DFT results

When an isolated pair of neutral In and Pb atoms (lowest electronic state found, classical scattering by the repulsive part of the potential, Pb striking In at rest, by laboratory energy) is calculated with scalar-relativistic r2SCAN (remark: not checked against measurements), the nuclear contribution to the stopping cross section at 280 eV is 757 eV Å², the nuclear contribution to the stopping cross section at 841 eV is 1510 eV Å², the nuclear contribution to the stopping cross section at 2805 eV is 2910 eV Å² and the nuclear contribution to the stopping cross section at 8414 eV is 4900 eV Å².